{"formula": "Hf2N2Se", "sg": "P63/mmc", "xc": "PBEsol", "lowest optical phonon frequency at Γ (imaginary shown as negative) [cm-1]": 53.19}
{"formula": "BaBi2F12", "sg": "P-1", "xc": "rVV10", "lowest optical phonon frequency at Γ (imaginary shown as negative) [cm-1]": 50.31}
{"formula": "orthorhombic MgZrCo", "sg": "#63", "xc": "PBEsol", "lowest optical phonon frequency at Γ (imaginary shown as negative) [cm-1]": 93.91}
{"formula": "tetragonal Ba₅O₄", "sg": "#87", "xc": "PBEsol", "lowest optical phonon frequency at Γ (imaginary shown as negative) [cm-1]": 72.81}
{"formula": "trigonal MgHf₂Ni₄Al", "sg": "#164", "xc": "SevenNet-l3i5 (machine-learned potential)", "lowest optical phonon frequency at Γ (imaginary shown as negative) [cm-1]": 78.37}
{"formula": "monoclinic NaTaBr₆", "sg": "#12", "xc": "rVV10", "lowest optical phonon frequency at Γ (imaginary shown as negative) [cm-1]": 32.10}
{"formula": "tetragonal Zr₂Ti₂CrN₅", "sg": "#139", "xc": "PBEsol", "lowest optical phonon frequency at Γ (imaginary shown as negative) [cm-1]": 107.2}
{"formula": "LaFeSn3", "sg": "I4mm", "xc": "PET-OMat-S (machine-learned potential)", "lowest optical phonon frequency at Γ (imaginary shown as negative) [cm-1]": 72.29}
{"formula": "orthorhombic MnCo₅Ga₆", "sg": "#71", "xc": "MACE-MPA-0 (machine-learned potential)", "lowest optical phonon frequency at Γ (imaginary shown as negative) [cm-1]": 87.92}
{"formula": "cubic RuAl₁₂", "sg": "#204", "xc": "PET-OMat-S (machine-learned potential)", "lowest optical phonon frequency at Γ (imaginary shown as negative) [cm-1]": 145.2}
{"formula": "trigonal Ag₂Cu₇", "sg": "#162", "xc": "PET-OMat-S (machine-learned potential)", "lowest optical phonon frequency at Γ (imaginary shown as negative) [cm-1]": 71.73}
{"formula": "orthorhombic Y₆Au₅Sn", "sg": "#65", "xc": "PET-OMat-S (machine-learned potential)", "lowest optical phonon frequency at Γ (imaginary shown as negative) [cm-1]": 30.10}
{"formula": "CaBiS2Br", "sg": "C2/m", "xc": "MACE-MPA-0 (machine-learned potential)", "lowest optical phonon frequency at Γ (imaginary shown as negative) [cm-1]": 33.18}
{"formula": "VIr2Zn", "sg": "P4/mmm", "xc": "PBEsol", "lowest optical phonon frequency at Γ (imaginary shown as negative) [cm-1]": 88.30}
{"formula": "monoclinic Au₅Ag₂In₃", "sg": "#15", "xc": "PBEsol", "lowest optical phonon frequency at Γ (imaginary shown as negative) [cm-1]": 23.59}
{"formula": "rhombohedral CoAg₃Al₃", "sg": "#160", "xc": "PBEsol", "lowest optical phonon frequency at Γ (imaginary shown as negative) [cm-1]": 43.25}
{"formula": "orthorhombic V₅Al", "sg": "#65", "xc": "MACE-MPA-0 (machine-learned potential)", "lowest optical phonon frequency at Γ (imaginary shown as negative) [cm-1]": 124.9}
{"formula": "rhombohedral Ir₃Co₄", "sg": "#160", "xc": "MACE-MPA-0 (machine-learned potential)", "lowest optical phonon frequency at Γ (imaginary shown as negative) [cm-1]": 49.53}
{"formula": "Cs2PdTeO6", "sg": "P-3m1", "xc": "PBEsol", "lowest optical phonon frequency at Γ (imaginary shown as negative) [cm-1]": 30.07, "mean high-frequency relative permittivity": 3.819, "static refractive index n(0) averaged over directions": 1.954, "refractive index difference ne − no": 0.652}
{"formula": "tetragonal Ag₄TeO₅", "sg": "#87", "xc": "PBEsol", "lowest optical phonon frequency at Γ (imaginary shown as negative) [cm-1]": 64.28}
{"formula": "RuRh3", "sg": "I4/mmm", "xc": "PBEsol", "lowest optical phonon frequency at Γ (imaginary shown as negative) [cm-1]": 148.3}
{"formula": "monoclinic Au₄AgSn", "sg": "#12", "xc": "PBEsol", "lowest optical phonon frequency at Γ (imaginary shown as negative) [cm-1]": 43.91}
{"formula": "tetragonal ScTiTaO₆", "sg": "#102", "xc": "PBEsol", "lowest optical phonon frequency at Γ (imaginary shown as negative) [cm-1]": 35.49, "mean high-frequency relative permittivity": 6.179, "static refractive index n(0) averaged over directions": 2.486, "refractive index difference ne − no": 0.141}
{"formula": "orthorhombic Ta₂WMo₂", "sg": "#42", "xc": "PBEsol", "lowest optical phonon frequency at Γ (imaginary shown as negative) [cm-1]": 72.36}